According to r²SCAN, HfV$_2$N$_3$ (Immm) has a maximum local magnetic moment of 1.53 μ_B, a magnetisation μ$_{0M}$ of 0.00 T, an absolute spin polarisation at the Fermi level of 0.00 % and an energetic preference for ferromagnetism over the lowest-lying alternative ordering of -252 meV per magnetic atom.

According to G0W0 from r2SCAN, KSi (I4$_1$/acd) has a bandgap calculated with G0W0 of 2.21 eV.

According to r2SCANh, TlAgZn$_{14}$S$_{16}$ (Imm2) has a calculated density of 4.46 g/cc.

According to r²SCAN, MoTc$_2$Al (Fm$\bar{3}$m) has a formation energy of -0.30 eV atom⁻¹.

According to HSE06, CdGeN$_2$ (I$\bar{4}$2d) has a theoretical minimum direct band gap of 2.03 eV and a theoretical electronic band gap E$_g$ with SOC included of 2.03 eV.

At the rev-vdW-DF2 level, Pt$_4$Br$_7$F$_9$ (P2) shows a formation energy of -0.88 eV atom⁻¹.

According to GGA-PBEsol, Ti$_6$N$_5$ (C2/m) has an incompressibility of 250 GPa.

At the the study of doping limits (r2SCAN+rVV10, against HSE06's band edges) level, AgMgF$_3$ (Pnma) shows an upper limit of the Fermi level under n-type doping, measured down from the CBM of 1.69 eV.

At the r²SCAN level, AlTi9N12 (C2/m) shows a theoretical E$_g$ of 0.00 eV.

According to HSE06, Cd2O(O2) (R-3m) has a theoretical E$_g$ of 0.89 eV.

According to PBE0, corundum-type Mg$_4$Ta$_2$O$_9$ has an electronic band gap at the PBE0 level of 6.74 eV.

According to r2SCAN+U, scaled to measurement, CaAg$_2$MgF$_6$ (P2$_1$/c) has a Mn²⁺ luminescence energy from r2SCAN+U of 2.13 eV.

At the r²SCAN level, PbZn$_6$In$_8$Se$_{20}$ (I$\bar{4}$) shows a mean atomic volume of 27.2 Å³/atom.

According to r²SCAN, a (10$\bar{1}$) slab of Na$_2$Pt$_2$CuAg (C2/m) has a r2SCAN-calculated energy of nondissociative adsorption of H$_2$O of -0.67 eV.

According to the study of doping limits (r2SCAN, against HSE06's band edges), Cu$_3$Sc$_2$InO$_6$ (P6$_3$/mcm) has a p-type Fermi-level pinning energy above the valence-band maximum of -0.35 eV and an upper limit of the Fermi level under n-type doping, measured down from the CBM of 1.65 eV.

According to GGA-PBEsol, Ni4Ga2Ge5 (R-3m) has a magnetization M of 0.00 μB/atom.